At the HSE06 level, interstitial Fe in cristobalite-like germanium diselenide in I-42d, tetragonal (remark: this charge state isn't settled) shows a d_NN(Fe–Se) at q = +2 of 2.52 Å, a d_NN(Fe–Se) at q = +1 of 2.47 Å, a d_NN(Fe–Se) at q = 0 of 2.43 Å and a d_NN(Fe–Se) at q = -2 of 2.41 Å. According to LC-ωPBE-D3(BJ)/SMD//B3LYP-D4 with no outer waters, [WO₂(C₂O₄)(OH)(H₂O)]⁻ + C₂H₂O₄ = [WO₂(C₂HO₄)(C₂O₄)(H₂O)]⁻ + H₂O (aqueous) (ligand, in any protonation state: oxalate) (remark: not checked against measurements, and ωB97M-V/SMD's mean absolute error on binding constants is 9.3 log units) has a logarithmic equilibrium constant log K at 25 °C of -2.4. According to PBEsol ΔSCF on HSE06 geometries, a Si atom (bonded to 1 F at 1.68 Å, 1 O at 1.69 Å, 2 Si at 2.47 to 2.61 Å and 1 Ge at 2.47 Å; bonded to the added F; 0.1 Å into the amorphous SiO2 from the Si0.75Ge0.25/SiO2 interface at the channel's upper face) at an O vacancy with added F (charge -1; 0.6 Å into the amorphous SiO2 from the Si0.75Ge0.25/SiO2 interface at the channel's upper face) in a stack of HfO2/SiO2 on Si0.75Ge0.25(001) strained to Si (remark: atoms' shifts narrowly missed their lab check; one small model of the interface; the alloy is an ordered stand-in; the frozen core made Si's shifts 12% too large in test molecules; includes this model's interface dipole) has an E_B(Si 2p) − ⟨E_B⟩(Si 2p inside defect-free Si₀.₇₅Ge₀.₂₅) of 1.21 eV, an initial-state Si 2p CLS vs. the mean line of the defect-free Si₀.₇₅Ge₀.₂₅ interior of 0.78 eV and a Si 2p core-level shift due to final-state screening, measured from the interior average of the Si₀.₇₅Ge₀.₂₅ with the defect absent of 0.43 eV. At the binary-encounter-Bethe (BEB) theory on G0W0 levels//ωB97X-D3(BJ) level, gaseous VBr2 (name: vanadium dibromide) (remark: not checked against measurements) shows a maximum total electron-impact ionization cross section of 12.2 Å² and an E(σ_max) for electron-impact ionization of 65 eV. At the r²SCAN-D4/SMD//B3LYP-D4 with no outer waters and a literature proton hydration energy level, the dissociation of [Mg(C₄H₅O₆)(H₂O)₅]⁺ into [Mg(C₄H₄O₆)(H₂O)₅] and H⁺ in aqueous solution (ligand, in any protonation state: L-tartrate) (remark: the same calculation in ωB97M-V/SMD missed its lab check; the method's mean absolute error on like measurements is 4.0 log units) shows an acidity constant pK_a at 25 °C of 0.6. At the r²SCAN+rVV10 level, an F atom (bonded to Ta of the surface) of reacted CH3F (split into CH3 (on Ta) and F (on Ta)) on bare cubic TaN(100), distorted (coverage 0.65 per nm²) (remark: the thin slab distorts; the surface is metastable, as it has a lower form; other products may be lower) shows a fluorine–tantalum bond distance to the surface of 1.91 Å and a z − z(top heavy atom of the adsorbate-free surface) of 1.4 Å. According to DD-PBE0 on HSE06 geometries, a W substitutional on Ga in monoclinic IGZO (InGaZnO₄) in P2/m, monoclinic (Ga and Zn ordered in rows, charge +2, spin 1/2, about Cs symmetry, nucleus: Ga with 4 O at 1.87 to 1.92 Å, 3.26 Å from the atom with the most spin) (remark: sensitive to the k-mesh; the isotropic part lacks core polarization) has an A_iso(⁶⁹Ga) of 173 MHz and a ⁶⁹Ga anisotropic hyperfine parameter b (A∥ = a + 2b) of 4.38 MHz. According to RPBE, C at the coincidence interface of Ru(0001) with β-Si₃N₄(0001) (A = 1.58 nm² per solute, coincidence lattice of 25:3 surface meshes, azimuthal rotation 30°, Si₃N₄ strained by 2.6% and 2.6%) (remark: the same calculation in r2SCAN missed its lab check; an idealized interface, with no sites tried inside the Si3N4; the fracture surfaces are metastable) has a solute-induced change in the work of separation per solute atom in the Rice-Wang model, solute on the Ru side after fracture (negative = embrittling) of -0.36 eV. At the DD-PBE0 on HSE06 geometries level, a pair made of interstitial H and a W substitutional on Hf in monoclinic hafnium oxide (q = -1, S = 1, approximate C1 symmetry) shows an integrated spin density summed over all H sites of 0.07 electrons, an integrated spin density summed over all Hf sites of 0.07 electrons, an integrated spin density summed over all O sites of 0.40 electrons and an integrated spin density summed over all W sites of 1.46 electrons. According to ωB97M-V/SMD//B3LYP-D4, the fourth transition state (TS4) of F⁻ attack on the Si-Ge bond of the SiGe model cluster SiH₂(GeH₃)-GeH₃ in water (2 further explicit waters, etchant at 1 mol/L, associative path; at this point: H transfer) has a q_IAO(central Si) of 0.94 e and an intrinsic atomic orbital (IAO) charge of the departing germanium of -0.14 e. According to r²SCAN, a Ga atom (with a share of the trapped electrons; neighbours O at 1.93, 1.93 and 1.94 Å; nearest metal Zn at 2.47 Å; 1.46 Å from the defect) at an O vacancy (charge 0; the missing O was bonded to 2 Ga and 1 Zn; nearest metals Zn at 1.3 Å, Ga at 1.5 Å, Ga at 2.9 Å, Ga at 3.2 Å and Ga at 3.3 Å) in amorphous In-Ga-Zn-O (In:Ga:Zn = 1:4:1) (remark: not checked against measurements; a learned potential made the glass; with the core hole its sign may differ) has a Ga 1s binding energy shift without final-state effects, relative to the Ga average in the defect-free film of 0.23 eV and an initial-state chemical shift of the Ga 1s XPS binding energy from the same atom's defect-free value of -0.18 eV. According to HSE06, Sn on In's site in InAlP2 in P-4m2 (remark: a lower state may be missing; a charge may not be stable; this method missed its lab check) has a charge-state transition level (0/+) referenced to the VBM of 2.11 eV, a charge-state transition level (0/+) under the CBM of 0.16 eV, a charge-state transition level (-/0) referenced to the VBM of 2.17 eV and a charge-state transition level (-/0) under the CBM of 0.09 eV. According to LC-ωPBE, a germanium dangling bond back-bonded to three germanium atoms near the interface of GeO₂ with Ge(001) (0.9 Å into the Ge from interface 1, total charge 0, reaction: Ge• + HCl → Ge-Cl + H) (remark: one path at one site in one model; an end point may not be fully relaxed; may include a change elsewhere in the stack; not checked against measurements) has an energy of the initial state with respect to the neutral dangling bond plus free HCl of 0.62 eV, an apparent reaction barrier measured from the isolated neutral dangling bond and gaseous HCl of 2.14 eV, an E_FS − E(DB⁰) − E(HCl, gas) of 1.54 eV and a reaction energy referenced to isolated reactants, with the products fully separated of 1.48 eV. At the harmonic transition-state theory on optB88-vdW//rev-vdW-DF2 level, the Rh(100) surface reaction *Rh(acac)3 → *Rh(acac)2 + *acac (acac: acetylacetonate) (remark: the same calculation in rev-vdW-DF2 missed its lab check on barriers; DFT didn't follow the whole path) shows a base-10 logarithm of the forward reaction rate constant in s⁻¹ at 200 °C of 6.2, a base-10 logarithm of the forward reaction rate constant in s⁻¹ at 300 °C of 7.4, a base-10 logarithm of the forward reaction rate constant in s⁻¹ at 400 °C of 8.2, a log10 of the reverse rate constant in s⁻¹ at 300 °C, per site at unit coverages of -6.6 and a log10 of the probability of reaction per surface impingement from the gas at 300 °C of 0.0. According to r²SCAN, a Ga atom (bonded to 5 O; 2.82 Å from the defect) at interstitial H (charge -1; as H on metal; nearest metals Ga at 1.5 Å, Ga at 2.5 Å, Ga at 2.8 Å, Ga at 2.9 Å and Ga at 2.9 Å) in amorphous oxide of Ga and Zn in the atomic ratio 5:1 (remark: not checked against measurements; a learned potential made the glass; usually not the lowest form at this charge; includes a lasting rearrangement of the glass; without the cell's charged background, about 0.2 eV higher per unit of positive charge; with the core hole its sign may differ) has a Ga 1s binding energy shift without final-state effects, relative to the Ga average in the defect-free film of -0.16 eV and an initial-state chemical shift of the Ga 1s XPS binding energy from the same atom's defect-free value of -0.15 eV. According to r²SCAN, V_O–2H complex near the interface of a-ZrO₂ on a-SiO₂ (z = 1.2 Å into amorphous ZrO₂, with z = 0 at interface 1) (remark: one site in one model; the defect moves or rebonds away from this site; a lower structure may be missing; not checked against measurements) has a total binding energy with respect to 2 isolated H atoms (positive = stable), with the charge state held at +2 of 4.18 eV. According to HSE06-D3(BJ)//r²SCAN+rVV10, the ligand transfer Cl* + Hacac → acac* + HCl, which hands acac to the added Co atom (originally bonded to 4 Cl) on (10-14) surface of CoCl₂ with one extra CoCl₂ unit (periodic surface cell, 1.49 nm² in area) (remark: not checked against measurements) has an adsorption energy E_ads prior to reaction, with negative values for exothermic adsorption of -1.45 eV, a ΔE_rxn (separated reactants → separated products) of -0.61 eV, a final-state energy before desorption, relative to the separated reactants of -0.92 eV and an energy to desorb the gaseous product of 0.31 eV. According to TASK, interstitial In near the interface of amorphous HfO2 on amorphous InGaZn4O7 (6.0 Å into the amorphous HfO2 from interface 1, bonded to 6 O at charge +3, bonded to 1 Hf + 3 O at charge +1) (remark: one site in one model; one charge is only metastable; not converged with the cell's size; the same calculation in HSE06 missed its lab check) has a +3/+2 CTL referenced to the VBM of amorphous InGaZn₄O₇ of 3.53 eV and a +2/+1 CTL referenced to the VBM of amorphous InGaZn₄O₇ of 2.58 eV. According to PBEsol ΔSCF on r²SCAN+rVV10 geometries, an Al atom (in C2H6Al; bonded to 2 C, and to 2 O of the surface) of reacted AlMe3 (split into C2H6Al (on O) and CH3 (on Zn)) on hydroxylated (0001) surface of wurtzite ZnO with 5.6 bridging OH groups per nm² (adsorbed at a surface density of 0.92 × 10¹⁴ per cm²) (remark: its lab check passed, but had no case like this; the slab has an unscreened polarization field; the slab's own field lowers the top's lines by roughly 0.2 eV against the substrate's; its calibration, in a metal, may not carry over; other products may be lower) has an Al 2p3/2 binding energy (referenced to the vacuum level of the adsorbate-free surface, calibrated to one measured line) of 76.05 eV. At the RPBE on r²SCAN geometries level, Hf diffusion by exchange with a vacancy in tetragonal Nb₄N₃ in I4/mmm, tetragonal (substituting for Nb, as a complex with a vacant Nb site) (remark: the same calculation in r2SCAN missed its lab check) shows an activation energy of diffusion at a fixed vacancy concentration of 3.68 eV. At the harmonic transition-state theory on r²SCAN+rVV10//rev-vdW-DF2 level, the reaction SiBr* + H* → HBr* + Si* on Si-terminated Mo₅Si₃(110) (remark: the same calculation in rev-vdW-DF2 missed its lab check on barriers) shows a 200 °C forward rate constant per site at unit coverages, log10(k/s⁻¹) of -8.8, a 300 °C forward rate constant per site at unit coverages, log10(k/s⁻¹) of -4.9, a 400 °C forward rate constant per site at unit coverages, log10(k/s⁻¹) of -2.2 and a log10 of the reverse rate constant in s⁻¹ at 300 °C, per site at unit coverages of 10.4. According to GGA-PBEsol, randomly distributed N interstitials in cubic trimolybdenum silicide (Mo₃Si) in Pm-3n, cubic (6.2 for every 100 atomic sites of the perfect crystal) has an atomic RMSD from ideal lattice sites of 0.16 Å, a largest eigenvalue of the strain tensor relative to the volume-matched perfect crystal, in any cell, accurate to within 2 points of 1.4 %, an average number of Si neighbors per interstitial atom of 1 and an average number of Mo neighbors per interstitial atom of 4.1. According to DD-r²SCAN, a pair made of interstitial H and a missing Ga atom in β-gallium oxide in C2/m, monoclinic (4-fold O-coordinated Ga site, mean distance 1.84 Å, total magnetic moment 1 μB for q = -1 and 0 μB for q = -2, metastable configuration for q = -1) (remark: the host also self-traps holes; such values missed their lab check) has an emission linewidth at 0 K for hole capture by the -2 charge state of 0.56 eV. According to HISS, an As vacancy with added 2 H near the interface of Al2O3 on cation-terminated In0.5Ga0.5As(001) (2.0 Å into the In0.5Ga0.5As from interface 1, the upper cation-terminated (001) face of In0.5Ga0.5As against Al2O3) (remark: one site in one model; includes a wider rearrangement of the stack; the passivant doesn't stay bonded at the defect; its depth differs with its charge; not checked against measurements) has a binding energy w.r.t. 2 gas-phase H atoms (positive when bound), Fermi level at the valence band edge of In₀.₅Ga₀.₅As of 4.98 eV. At the r²SCAN-D4/SMD//B3LYP-D4 level, the aqueous cleavage of the In-O bond of In(OH)2(H2O)-OSn(OH)3 (a cluster model of an oxide of In, Ga, Zn or Sn, such as IGZO or ITO) by water (3 extra explicit H2O, pure water, hydrolysis reaction) (remark: this method missed its lab check; includes the metal's uptake of water; the metal may hold too few waters; forms with a further bridge, which can be much lower, were left out) shows a Gibbs free energy of association of the separated reactants into the reactant complex at 25 °C of -107.7 kJ mol⁻¹, a Gibbs energy of the activated complex for indium–oxygen bond rupture minus that of the isolated reactants at 25 °C of -61.2 kJ mol⁻¹ and a ΔG_PC relative to isolated reactants (T = 25 °C) of -82.8 kJ mol⁻¹. According to B2GP-PLYP-D3(BJ)//ωB97X-D3(BJ), gaseous Pt(CO)2(py) (name: dicarbonyl(pyridine)platinum) (remark: not checked against measurements) has a vertical ionisation energy (VIE) of 8.12 eV, an adiabatic ionization energy (AIE) of 7.17 eV, an EA (vertical) of 0.13 eV, an adiabatic electron affinity (anion is a weakly bound complex of fragments) of 0.55 eV and a vertical detachment energy (VDE) of the anion as a loosely bound fragment complex of 1.28 eV. At the r²SCAN on HSE06 geometries level, a Fe substitutional on La in A-type lanthanum oxide (charge +2, spin 7/2, about Cs symmetry, nucleus: La with 7 O at 2.33 to 2.71 Å, 5.87 Å from the atom with the most spin, mean of 2 alike) shows a N↑ − N↓ in the atom's Voronoi cell of 0.011 electrons. According to r²SCAN+rVV10, the reaction Si-N + HBr → Si-Br + H-N of one molecule with one Si-N bond in a-Si₄O₅N₂ (at one 1.75 Å bond picked for a low product, with the attacked Si bonded to 2 O and 2 N, and the leaving N to 3 Si at angles of 88° and 137° to the bond, with the molecule beside it, before it reacts) (remark: a learned potential made the glass) has a leaving-group distance d(Si–N_lg) at the attacked Si of 1.75 Å, a Si···Br separation of the attacked centre and the guest molecule's Br of 3.93 Å, a Br(molecule)–H(transferred) distance of 1.45 Å and a separation between the departing nitrogen and the hydrogen being transferred of 4.11 Å. At the r²SCAN+rVV10//rev-vdW-DF2 level, H₂O* → OH* + H* on Ir(211) already carrying 14.6 × 10¹⁴ F adatoms/cm² (slab area 1.09 × 10⁻¹⁴ cm² per cell) (remark: the same calculation in rev-vdW-DF2 missed its lab check on clean surfaces' barriers; the layer has a lower arrangement that the search missed; the barrier may be too high, as the path starts above the reactants' lowest state; the layer rearranges into a higher form than its reference, and a lower one may exist) shows an intrinsic activation energy of the surface step, from the adsorbed reactant of 2.20 eV, an E_a,app (from the gas-phase reactant) of 0.46 eV and a ΔE_a,app (covered − clean), with gas-phase reference states of 0.67 eV. At the r²SCAN+rVV10 level, AlN with dual cation substitution by Mg (6.25%) and W (2.08%) in the layered-hexagonal (h-BN-type) phase, layers held planar (cell and ions relaxed to zero stress, single Al₄₄Mg₃WN₄₈ SQS cell) shows a volume/cation of 19.73 Å^3 and a c-to-a ratio of 1.256. At the HSE06 level, interstitial As in cubic ordered ZnSe₀.₂₅S₀.₇₅ in P-43m, cubic (ordered alloy) (remark: a lower state may be missing; this method missed its lab check on levels) shows a ZPL (e⁻ capture at q = +1) of 1.61 eV and a lattice relaxation energy for electron capture by the +1 charge state of 1.76 eV. According to r²SCAN, interstitial As in cubic ordered Ga₀.₂₅Al₀.₇₅P in P-43m, cubic (ordered alloy) (remark: the guest may have taken a host atom's site) has a Q_Bader(As), q = +4 of 0.36 e.